Simulation summary

Formula & Case & Method & Remark & Bader charge of Co (ground state) [e] & Bader charge of Co (with the core hole, counting its charge) [e] & Local spin moment of Co (ground state) [μB] & Local spin moment of Co (with the core hole) [μB] \\
\hline
pristine Co(0001) & surface Co atom (bonded to 9 Co, and to C and 2 Co of the adsorbate; 0.1 Å above the adsorbate-free surface's top heavy atom) beside the adsorbed product of the step CCTBA → CO* + C11H10Co2O5* (CCTBA dissociates at its Co-C bond), coverage = 1.19/nm2 & r2SCAN on r2SCAN+rVV10 geometries & the product may have lower forms & 0.09 & -0.01 & 1.71 & 0.39 \\